Ge3Si in No. 2, neutral hydrogen interstitial (H_{i}), 32-atom host supercell
functional: TASK
remark: doubtful: the moment doesn't fit the electron count, so bands are partly filled on this k-mesh
M_tot per cell: 0.833 μ_B
maximum spin magnetic moment on a single atom: 0.110 μ_B